[r2SCAN] CsAu3 intermetallic in Pmmm: formation energy per atom = -0.15 eV per atom